{"compound": "SrZrO3", "space_group": "Cmcm", "method": "r2SCAN meta-GGA", "magnetic moment [μB per atom]": 0.0}
{"compound": "Al3 Co1 Gd1", "space_group": "Pm3̄m", "method": "r2SCAN meta-GGA", "magnetic moment [μB per atom]": 1.6}
{"compound": "RbPt2Br5", "space_group": "C2/c", "method": "r2SCAN+rVV10", "magnetic moment [μB per atom]": 0.0}
{"compound": "Cl3 I1 Mn1 Rb2", "space_group": "I4mm", "method": "r2SCAN+U", "magnetic moment [μB per atom]": 0.0}
{"compound": "B1 Li2 N3 Sr2", "space_group": "R3̄m", "method": "DFT (PBE)", "magnetic moment [μB per atom]": 0.0}
{"compound": "CuS", "space_group": "Pmmn", "method": "DFT (PBE)", "magnetic moment [μB per atom]": 0.0}
{"compound": "Hf2 Sn1 Ta2", "space_group": "R3̄m", "method": "r2SCAN meta-GGA", "magnetic moment [μB per atom]": 0.0}
{"compound": "Cs1 F5 H4", "space_group": "I4̄", "method": "r2SCAN meta-GGA", "magnetic moment [μB per atom]": 0.0}
{"compound": "I2 Se1 Sr2", "space_group": "Pnma", "method": "r2SCAN+rVV10", "magnetic moment [μB per atom]": 0.0}
{"compound": "Re2P", "space_group": "Pnma", "method": "r2SCAN meta-GGA", "magnetic moment [μB per atom]": 0.0}
{"compound": "Ni2 O5 Sr1", "space_group": "C2/c", "method": "r2SCAN meta-GGA", "magnetic moment [μB per atom]": 0.0}
{"compound": "F3 Hg3 O2 Tl1", "space_group": "C2/c", "method": "r2SCAN+rVV10", "magnetic moment [μB per atom]": 0.0}
{"compound": "Be1 Mn1 Ta1", "space_group": "Amm2", "method": "r2SCAN meta-GGA", "magnetic moment [μB per atom]": 0.0}
{"compound": "Co1 O5 P1 V1", "space_group": "C2/c", "method": "r2SCAN+U", "magnetic moment [μB per atom]": 0.6}
{"compound": "Hf9 Hg2 Os7 Sb2", "space_group": "P4mm", "method": "r2SCAN+rVV10", "magnetic moment [μB per atom]": 0.0}
{"compound": "As2O3", "space_group": "P42/nmc", "method": "r2SCAN+D4", "magnetic moment [μB per atom]": 0.0}
{"compound": "Fe1 Mo1 P1", "space_group": "Pnma", "method": "DFT (PBE)", "magnetic moment [μB per atom]": 0.0}
{"compound": "LaBiS3", "space_group": "Cmcm", "method": "HSE06+D3", "magnetic moment [μB per atom]": 0.0}
{"compound": "As2 Mg2 O7", "space_group": "Cm", "method": "r2SCAN+rVV10", "magnetic moment [μB per atom]": 0.0}
{"compound": "CuNiO2", "space_group": "C2/m", "method": "r2SCAN+U", "magnetic moment [μB per atom]": 0.0}
{"compound": "ZnSnF6", "space_group": "R-3", "method": "PBE0", "magnetic moment [μB per atom]": 0.0}
{"compound": "Al1 Mg3 N3", "space_group": "P2/m", "method": "r2SCAN meta-GGA", "magnetic moment [μB per atom]": 0.0}
{"compound": "NaAcSe2", "space_group": "R-3m", "method": "r2SCAN+rVV10", "magnetic moment [μB per atom]": 0.0}
{"compound": "P4 S6", "space_group": "P2₁/m", "method": "r2SCAN+rVV10", "magnetic moment [μB per atom]": 0.0}